Calculations on a neutral vacant Te site (VTe) (next to 3 Sb and 3 Sc) in ScGeSbTe₄ [R3m] (28-atom cell, from the pure elements) with PET-MAD-S 1.6 (machine-learned potential) (remark: doubtful: it includes the strain energy of another functional's geometry) yield an E_f of 2.82 eV.
Calculations on neutral Nb on the Al site (NbAl) (site 1 of 5) in NbMoAl₁₀ [P312] (36-atom cell, from the pure elements) with PET-MAD-S 1.6 (machine-learned potential) yield an E_f of 0.13 eV.
With LDA, we obtain for a neutral vacant O site (VO) (next to 2 Al) in scandium orthoaluminate [R32] (40-atom cell, from the pure elements) (remark: doubtful: it includes the strain energy of another functional's geometry) an E_f of 7.24 eV.
Calculations on a neutral H interstitial (Hᵢ) in beta-trisilicon tetranitride [P6₃/m] (42-atom cell, Si-rich) with TPSS (remark: doubtful: it includes the strain energy of another functional's geometry) yield an E_f of 4.07 eV.
Calculations on a neutral vacant vanadium site (Va_V) (next to 2 Ni, 8 Pt and 2 V) in VPtNi [Pmmm] (36-atom cell, from the pure elements) with r2SCAN (remark: doubtful: it includes the strain energy of another functional's geometry) yield an E_f of 2.63 eV.
Calculations on a neutral vacant Fe site (VFe) in NiFeSb [R3m] (24-atom cell, from the pure elements) with r²SCAN+rVV10 (remark: doubtful: it includes the strain energy of another functional's geometry) yield an E_f of 0.11 eV.
With MACE-MPA-0 (machine-learned potential), we obtain for a neutral Zn vacancy in ZnTe [I-4m2] (under -1.2% of biaxial strain in the (001) plane, 32-atom cell, Zn-rich) an E_f of 1.66 eV.
Calculations on a neutral Li interstitial (Liᵢ) in indium(III) phosphide [I4̄m2] (under +2% of biaxial strain in the (001) plane, 32-atom cell, In-rich) with LAK (remark: doubtful: it includes the strain energy of another functional's geometry) yield an E_f of 0.59 eV.
Calculations on a neutral H interstitial in MgCuAl2 [Cmcm] (32-atom cell, from the pure elements) with r2SCAN yield an E_f of 0.47 eV.
With PBE, we obtain for a neutral Al vacancy (next to 8 Al, 1 Nb, 2 Ta and 1 Ti) in TiTaNbAl9 [Fmm2] (36-atom cell, from the pure elements) an E_f of 2.22 eV.
With MACE-MPA-0 (machine-learned potential), we obtain for a neutral vacant Al site (VAl) (site 1 of 2) in ordered Ga₀.₅Al₁.₅O₃ [R3̄] (40-atom cell, from the pure elements) an E_f of 11.92 eV.
With r2SCAN, we obtain for a neutral C interstitial (Cᵢ) in fcc copper (27-atom cell, from the pure elements) (remark: doubtful) an E_f of 2.76 eV.
With r2SCAN, we obtain for a neutral vacant W site (VW) in a sheet of ordered W₀.₅Mo₀.₅Se₂ (36-atom cell, from the pure elements) (remark: doubtful: it includes the strain energy of another functional's geometry) an E_f of 5.78 eV.
Calculations on a neutral F vacancy in matlockite-type BaFCl [P4/nmm] (24-atom cell, from the pure elements) with PBE yield an E_f of 6.23 eV.
Calculations on a neutral vacant Al site (VAl) in kalsilite (KAlSiO₄) [P6₃] (42-atom cell, from the pure elements) with PET-OMat-S (machine-learned potential) yield an E_f of 12.87 eV.
With r2SCAN, we obtain for a neutral native S interstitial (Sᵢ) in zinc(II) sulfide [Cm] (30-atom cell, Zn-rich) an E_f of 4.47 eV.